First-principles data

r2SCAN+rVV10 run on F-terminated m-HfO2(-111) (18.3 F nm⁻²), surface Hf atom (bonded to 3 O and 4 F, and to O of the adsorbate; 2.1 Å below the adsorbate-free surface's top heavy atom) beside intact adsorbed CF3COOH, coverage 0.76 per nm² (remark: the surface is metastable, as it has a lower form; a bond of the surface opens) finished: smallest bonded Hf–O distance = 1.96 Å, length of the longest hafnium–oxygen bond = 2.29 Å, smallest bonded Hf–F distance = 2.05 Å, length of the longest hafnium–fluorine bond = 2.39 Å, bond length between surface Hf and adsorbate O = 2.24 Å